PBEsol gives SnNbFe2 in Fm-3m, no. 225 a modulus of rigidity of 89 GPa and a modulus of elasticity in tension of 231 GPa. r2SCAN+U predicts that CoLiF4 in I4_1md, no. 109 has a modulus of rigidity of 18 GPa and a modulus of elasticity in tension of 51 GPa. r2SCAN+U predicts that VMn3O4 in Cmmm, no. 65 has a modulus of rigidity of 74 GPa and a modulus of elasticity in tension of 193 GPa. r2SCAN predicts that AlPt5Li2 in Immm, no. 71 has a modulus of rigidity of 85 GPa and a modulus of elasticity in tension of 220 GPa. r2SCAN gives Mo2WN6 in R32, no. 155 a modulus of rigidity of 225 GPa and a modulus of elasticity in tension of 559 GPa. r2SCAN gives Mo3B2C in Cmmm, no. 65 a modulus of rigidity of 180 GPa and a modulus of elasticity in tension of 457 GPa. Experimentally, AlN (P63mc) has a shear modulus of 130 GPa and a Young's modulus of 340 GPa (ceramic, 98% AlN). r2SCAN gives aluminum nitride in Pa-3, no. 205 a modulus of rigidity of 129 GPa and a modulus of elasticity in tension of 317 GPa. r2SCAN+rVV10 predicts that Sn2TeS in R-3m, no. 166 has a modulus of rigidity of 31 GPa and a modulus of elasticity in tension of 78 GPa.